Simulation summary

compound & symmetry & case & functional & remark & result \\
\hline
NbRu2Al & Fm-3m & Ta substituting for Nb, 1 in 8 & DFT-LDA & - & DOS within ~0.4 eV of E_F 0.125 states/eV per atom \\
Pt5ZnP & P4/mmm & neutral Pt interstitial, 28-atom cell & GGA-PBEsol & - & DOS within ~0.4 eV of E_F 0.471 states/eV per atom \\
NaAlGe & P4/nmm & - & GGA-PBE & - & DOS within ~0.4 eV of E_F 0.161 states/eV per atom \\
RuNiAgAl2 & I4mm & - & GGA-PBEsol & - & DOS within ~0.4 eV of E_F 0.423 states/eV per atom \\
V & Im-3m & - & GGA-PBE & - & DOS within ~0.4 eV of E_F 1.632 states/eV per atom \\
RuCuAl2 & Cmme & substitutional palladium impurity at the copper site (Pd_Cu), 1 in every 8 substituted & DFT-LDA & - & DOS within ~0.4 eV of E_F 0.480 states/eV per atom \\
WSn3S8 & R-3m & neutral sulfur-site vacancy (V_S) (next to 3 Sn), 24-atom supercell & GGA-PBE & doubtful: the average over energy may be far from the value at the Fermi level itself, and can even change the other way & DOS within ~0.4 eV of E_F 0.063 states/eV per atom \\
TaNbN2 & P-6m2 & neutral nitrogen-site vacancy (V_N), 36-atom supercell & GGA-PBEsol & doubtful & DOS within ~0.4 eV of E_F 0.195 states/eV per atom \\
TaNbW2O8 & Cmm2 & - & GGA-PBE & - & DOS within ~0.4 eV of E_F 0.368 states/eV per atom \\
TaSi4C5 & P3m1 & neutral Si-on-Ta antisite, 40-atom cell & GFN1-xTB (tight binding) & - & DOS within ~0.4 eV of E_F 0.159 states/eV per atom \\
BaSrBi3Sb3 & P-4m2 & - & PBEsol+D3(BJ) & - & DOS within ~0.4 eV of E_F 0.574 states/eV per atom \\
Ta2W3N5 & P-6m2 & Nb substituting for W (site 2 of 2), 1 in 12 & GGA-PBE & - & DOS within ~0.4 eV of E_F 0.386 states/eV per atom \\
NbMoAl10 & P312 & - & WC & - & DOS within ~0.4 eV of E_F 0.422 states/eV per atom \\
LiZn3 & P63/mmc & substitutional silver impurity at the zinc site (Ag_Zn), 5.56% Ag doping & DFT-LDA & doubtful: the k-mesh, or the interpolation on it, may be too coarse & DOS within ~0.4 eV of E_F 0.212 states/eV per atom \\
Sn2Si5 & R3m & - & r2SCAN meta-GGA & - & DOS within ~0.4 eV of E_F 0.043 states/eV per atom \\
RuO2 & P42/mnm & neutral O interstitial, 24-atom cell & GGA-PBE & - & DOS within ~0.4 eV of E_F 0.612 states/eV per atom \\
Co2NiSi6 & P-3m1 & - & GGA-PBE & - & DOS within ~0.4 eV of E_F 0.227 states/eV per atom \\
ZrTiCu2 & Cm & substitutional silver impurity at the copper site (Ag_Cu) (site 1 of 3), 1 in every 12 substituted & r2SCAN meta-GGA & - & DOS within ~0.4 eV of E_F 0.968 states/eV per atom \\
CoWP & Pnma & - & DFT-LDA & - & DOS within ~0.4 eV of E_F 0.640 states/eV per atom \\
Ti4Nb3Al9 & P4/mmm & - & optB88-vdW & - & DOS within ~0.4 eV of E_F 0.638 states/eV per atom \\
TaNb7N8 & Pmm2 & substitutional vanadium impurity at the niobium site (site 5 of 7), 14.3% V doping & GGA-PBE & - & DOS within ~0.4 eV of E_F 0.233 states/eV per atom \\
HfRhSi & P-62m & - & GGA-PBEsol & - & DOS within ~0.4 eV of E_F 0.543 states/eV per atom \\
MoNbS4 & P-6m2 & neutral native molybdenum interstitial (Mo_i), 24-atom supercell & optB88-vdW & - & DOS within ~0.4 eV of E_F 0.367 states/eV per atom \\
TiCrFe2S4 & P2/m & - & LAK & doubtful & DOS within ~0.4 eV of E_F 0.481 states/eV per atom; largest local magnetic moment (spin contribution) 3.201 μB \\
Hf2InN3 & Immm & - & GGA-PBE & - & DOS within ~0.4 eV of E_F 0.297 states/eV per atom \\
CoPt2CuAl8 & Cmmm & - & AM05 & - & DOS within ~0.4 eV of E_F 0.451 states/eV per atom \\
HfZrVN3 & P3m1 & - & GGA-PBE & doubtful & DOS within ~0.4 eV of E_F 0.547 states/eV per atom \\
WNbS2Se2 & P3m1 & substitutional bismuth impurity at the selenium site (Bi_Se) (next to 3 Nb), 12.5% Bi doping & optB88-vdW & - & DOS within ~0.4 eV of E_F 0.307 states/eV per atom \\
alpha′-CoFe & - & substitutional nickel impurity at the cobalt site (Ni_Co), 1 in every 16 substituted & GGA-PBE & doubtful & DOS within ~0.4 eV of E_F 0.756 states/eV per atom; spin polarization around the Fermi energy -59.73 % \\
Sn3Ge3P2N6 & P-6 & - & GGA-PBEsol & - & DOS within ~0.4 eV of E_F 0.173 states/eV per atom; Γ-point frequency of the computational cell's topmost phonon branch 763.6 cm⁻¹ \\
Ta3WO8 & C2/m & - & GGA-PBEsol & - & DOS within ~0.4 eV of E_F 0.413 states/eV per atom \\
β′-AgCd & - & neutral cadmium-site vacancy (V_Cd), 32-atom supercell & r²SCAN+D3(BJ) & - & DOS within ~0.4 eV of E_F 0.277 states/eV per atom \\